[PBEsol] Ti4VPd3 in P4/mmm: lattice constant a = 2.873 Å, length of lattice vector c = 14.51 Å
[r2SCAN] Cd2SnS2Se in P3m1: lattice constant a = 3.998 Å, length of lattice vector c = 9.779 Å, calculated density = 5.968 g/cc, average nearest-neighbor distance ⟨d_NN⟩ = 2.786 Å, shortest interatomic contact = 2.739 Å
[r2SCAN] PdPt2NiGe2 in P3m1: lattice constant a = 4.006 Å, length of lattice vector c = 6.497 Å
[r2SCAN] MnFe2Co3 in P4/mmm: lattice constant a = 2.841 Å, length of lattice vector c = 8.558 Å, calculated density = 8.254 g/cc, average nearest-neighbor distance ⟨d_NN⟩ = 2.444 Å, shortest interatomic contact = 2.423 Å
[r2SCAN] CdZnSSe in R3m, indium dopant on a cadmium site (site 2 of 4), 1 in every 12 substituted: lattice constant a = 4.055 Å, length of lattice vector c = 81.42 Å, average bond length at the dopant site (4 nearest neighbors) = 2.573 Å, per-atom volume change ΔV/V_0 = 0.727 %
[r2SCAN] MnRuNiAl in F-43m: lattice constant a = 5.875 Å, calculated density = 7.915 g/cc, average nearest-neighbor distance ⟨d_NN⟩ = 2.544 Å, shortest interatomic contact = 2.544 Å
[r2SCAN] CaF2-type CoSi2, cadmium dopant on a silicon site, x_Cd = 6.25%: lattice constant a = 5.373 Å, average bond length at the dopant site (4 nearest neighbors) = 2.446 Å, per-atom volume change ΔV/V_0 = 3.333 %
[r2SCAN] Sc6AlN7 in R-3, oxygen dopant on a nitrogen site (next to 6 Sc), 1 in every 14 substituted: lattice constant a = 8.300 Å, length of lattice vector c = 7.688 Å, average bond length at the dopant site (6 nearest neighbors) = 2.266 Å, per-atom volume change ΔV/V_0 = -0.478 %
[PBEsol] MgCd2SeTe2 in C2, S substituting for Se, 1 in 4: lattice constant a = 7.468 Å, length of lattice vector b = 4.451 Å, length of lattice vector c = 10.09 Å, average bond length at the dopant site (4 nearest neighbors) = 2.592 Å, per-atom volume change ΔV/V_0 = -0.926 %
[r2SCAN] Ta2Nb10Sn3As in Pmmm: lattice constant a = 5.240 Å, length of lattice vector b = 5.283 Å, length of lattice vector c = 10.52 Å
[r2SCAN+D3(BJ)] SbAsTe3 in Pnma, Bi substituting for Te (next to 1 As and 2 Sb), 1 in 24: lattice constant a = 10.21 Å, length of lattice vector b = 4.132 Å, length of lattice vector c = 14.85 Å, average bond length at the dopant site (3 nearest neighbors) = 2.948 Å, per-atom volume change ΔV/V_0 = -0.477 %
[r2SCAN] AgCu4In in F-43m: lattice constant a = 6.968 Å
[HSE06+D3] gamma-GaSe, boron dopant on a gallium site (site 2 of 2), 1 in every 14 substituted: lattice constant a = 3.719 Å, length of lattice vector c = 24.38 Å, average bond length at the dopant site (4 nearest neighbors) = 2.112 Å, per-atom volume change ΔV/V_0 = -3.514 %
[r2SCAN] Co5NiS8 in F-43m, Cu substituting for Ni, 1 in 4: lattice constant a = 9.297 Å, average bond length at the dopant site (4 nearest neighbors) = 2.223 Å, per-atom volume change ΔV/V_0 = 0.442 %
[HSE06+D3] β-InSe: lattice constant a = 4.027 Å, length of lattice vector c = 17.22 Å; vs observed: a = 4, c = 16.62 Å (β, exfoliated flakes, X-ray diffraction)
[r2SCAN] WAlO4 in C2/m, tantalum dopant on an aluminum site, x_Ta = 25%: lattice constant a = 9.320 Å, length of lattice vector b = 5.743 Å, length of lattice vector c = 4.617 Å, average bond length at the dopant site (6 nearest neighbors) = 1.970 Å, per-atom volume change ΔV/V_0 = 3.973 %
[r2SCAN] CdHgSeTe in P1: lattice constant a = 4.518 Å, length of lattice vector b = 9.015 Å, length of lattice vector c = 10.01 Å
[PBEsol] YNi2Ga, slab model of the (11-20) surface, approximately 12 Å thick, indexed in the unit cell of the ordered structure: lattice constant a = 5.043 Å, length of lattice vector b = 7.085 Å, average nearest-neighbor distance ⟨d_NN⟩ = 2.464 Å, geometric thickness (center to center of the outermost atoms) = 10.25 Å
[PBEsol] Li4CaBi2 in C2/m: lattice constant a = 8.219 Å, length of lattice vector b = 4.752 Å, length of lattice vector c = 8.579 Å, calculated density = 5.080 g/cc, average nearest-neighbor distance ⟨d_NN⟩ = 2.870 Å, avg. distance from Ca to its 14 NNs = 3.413 Å
[r2SCAN] Si11C3 in Cm, Sn substituting for Si (site 7 of 11), 1 in 33: lattice constant a = 6.096 Å, length of lattice vector b = 3.520 Å, length of lattice vector c = 21.15 Å, average bond length at the dopant site (4 nearest neighbors) = 2.463 Å, per-atom volume change ΔV/V_0 = 1.296 %
[r2SCAN] Zr6VSb2 in P31m, Si substituting for Sb, 1 in 6: lattice constant a = 7.700 Å, length of lattice vector c = 3.778 Å, average bond length at the dopant site (9 nearest neighbors) = 2.910 Å, per-atom volume change ΔV/V_0 = -1.399 %
[r2SCAN] SrCu2O3 in Cmmm, hafnium dopant on a strontium site, 1 in every 6 substituted: lattice constant a = 3.956 Å, length of lattice vector b = 11.37 Å, length of lattice vector c = 3.404 Å, average bond length at the dopant site (8 nearest neighbors) = 2.274 Å, per-atom volume change ΔV/V_0 = -3.279 %
[r2SCAN] Sc2RuCo in Fm-3m: lattice constant a = 6.298 Å, calculated density = 6.644 g/cc, average nearest-neighbor distance ⟨d_NN⟩ = 2.727 Å, shortest interatomic contact = 2.727 Å
[r2SCAN] HfNb2Mo in F-43m, scandium dopant on a hafnium site, 1 in every 8 substituted: lattice constant a = 6.613 Å, average bond length at the dopant site (8 nearest neighbors) = 2.881 Å, per-atom volume change ΔV/V_0 = -0.003 %